Simulation summary

Compound; Space group; Case; Functional; Remark; Result
polar o-HfO2 with 6.25% of the cations replaced by Al and 1.56% of the O sites left vacant as compensation; -; polar-phase (001) in-plane lattice, ε_∥ = -2%, this phase in its lowest-energy epitaxial orientation, single quasirandom Hf30Al2O63 supercell; r2SCAN+rVV10; -; "effective coordination number of Al 5.1; mean bond length of Al 1.909 Å; effective coordination number of Hf 6.6; mean bond length of Hf 2.122 Å; effective coordination number of O 3.3; mean bond length of O 2.107 Å"
N3Ta4; I4/mmm; Al impurity, ordered alloy, μ at each rich limit fixed by the pure element or where vacancies form spontaneously, secondary phases not included; r²SCAN; this method missed its lab check; "equilibrium activation energy of diffusion by Ta vacancies, from its most stable site (Ta-rich) 4.17 eV; equilibrium activation energy of diffusion by Ta vacancies, from its most stable site (N-rich) 3.88 eV"